DFT results

compound & symmetry & functional & volumetric heat capacity at 298 K in the harmonic approximation (r2SCAN) [MJ/(m³·K)] \\
\hline
brenkite (Ca2(CO3)F2) & - & r2SCAN meta-GGA & 2.58 \\
calcium difluoride & Pnma & r2SCAN meta-GGA & 2.94 \\
nickel(II) orthosilicate & Fd-3m & derived from harmonic phonons (r2SCAN, with PBEsol+U's Born charges) & 3.1 \\